Computed values

r²SCAN predicts that BaPd(IO3)4 (P1) has a largest shear thickness coupling k2 of 19.6 %, a largest clamped film e31f of 0.67 C/m² and a largest harvesting figure of 5.4 GPa. r²SCAN predicts that RbGa3 (I-4m2) has a strongest infrared line of 144 cm-1, a strongest infrared line's intensity of 85.8 km/mol, a total infrared intensity of 271 km/mol and a highest polar longitudinal frequency of 270 cm-1. HSE06+SOC predicts that n-type carriers in zirconium(IV) molybdate (C2/m) has a Seebeck coefficient at 300 K (doping 1e+18 per cm³) of -524 μV/K, a Seebeck coefficient at 300 K (doping 1e+19 per cm³) of -328 μV/K, a Seebeck coefficient at 300 K (doping 1e+20 per cm³) of -154 μV/K and a Seebeck coefficient at 300 K (doping 1e+21 per cm³) of -62 μV/K. PBEsol on HSE06 bands gives n-type carriers in ordered GaAs0.25P0.75 (P-43m) a density of states mass of all valleys at 300 K of 0.32 m_e, an effective density of states at 300 K of 0.46 ×10¹⁹ per cm³, a modelled Seebeck coefficient at 1e18 per cm3 at 300 K of -290 μV/K, a modelled highest power factor at 300 K of 9.0 μW/(cm K²), an electronic permittivity of 9.70 and a static permittivity of 11.8. r²SCAN gives Sr2CuGa7 (P-4m2) a superconducting gap of 0.21 meV, a gap spread of 37 %, a London penetration depth of 53 nm, a coherence length of 450 nm, a Sommerfeld coefficient with phonon enhancement of 12 mJ/(K² mol of formula units) and a states of both spins at Fermi level of 0.31 per eV per atom. r2SCAN+SOC gives free holes in Ba2MgAsP (Cmc2_1) (remark: The undoped crystal's own electrons and holes change the coefficient by 10 μV/K or more up to 10¹⁸ per cm³ at 900 K, and the second set's often at heavier doping and lower temperature too. Those values hang on the gap, and on giving electrons and holes the same relaxation time. r2SCAN usually makes a gap too narrow. HSE06 gives these bands a gap of 1.37 eV) a highest power factor over relaxation time (300 K) of 4.1 ×10¹⁰ W/(m K² s), a highest power factor over relaxation time (600 K) of 11 ×10¹⁰ W/(m K² s) and a highest power factor over relaxation time (900 K) of 17 ×10¹⁰ W/(m K² s). r²SCAN gives CdPtF6 (R-3) an electron Frohlich coupling of 5.06, an electron polaron binding of 217 meV, a hole Frohlich coupling of 6.27 and a mean longitudinal polar phonon of 40 meV. r²SCAN predicts that K2HgO2 (I4/mmm) has a rms displacement at 298 K (K, c) of 0.128 Å, a rms displacement at 298 K (K, perpendicular to c) of 0.130 Å, a rms displacement at 298 K (Hg, c) of 0.113 Å, a rms displacement at 298 K (Hg, perpendicular to c) of 0.126 Å, a rms displacement at 298 K (O, c) of 0.117 Å and a rms displacement at 298 K (O, perpendicular to c) of 0.141 Å.